Computed values

When Hf3InC (space group Pm-3m) (NM calculation) is calculated with r2SCAN, the density is 12.07 g/cm³, the cohesive energy is 6.36 eV/atom and the states at Fermi level is 0.409 per eV per atom.
When Ag8BiZn16Ga7S32 (space group I-42m) is calculated with r²SCANh, the density is 4.51 g/cm³ and the energy above competing phases is 30 meV/atom.
When Mo3Zn2C (space group P4132) is calculated with r2SCAN, the density is 9.05 g/cm³, the cohesive energy is 4.65 eV/atom and the states at Fermi level is 0.261 per eV per atom.
Experiment gives MnNb2O6 (Pbcn) a density of 5.28 g/cm³ (manganocolumbite). When MnNb2O6 (space group Pbcn) is calculated with r²SCAN+U, the density is 5.26 g/cm³ and the energy above competing phases is -59 meV/atom.